DFT results

crystal  space group  system  method  remark  highest-frequency Γ mode without LO–TO splitting [1/cm]
D022 MoAl3  -  -  r²SCAN  without LO-TO splitting  389
rhombohedral In2SeS  No. 160  -  PBE+D3(BJ)  without LO-TO splitting  264
hexagonal ScH3O3  No. 176  -  PBEsol  without LO-TO splitting  3577
trigonal InGaAlP3  No. 156  -  GFN1-xTB (tight binding)  without LO-TO splitting  388
Ru  -  +2.25% biaxial strain in the (0001) plane  r²SCAN  without LO-TO splitting  265
orthorhombic In3GaSb2P2  No. 35  -  r²SCAN  without LO-TO splitting  298
cubic LiPdAl2  No. 225  -  PBEsol  without LO-TO splitting  436
B1 ZrN  -  -  AM05  without LO-TO splitting  498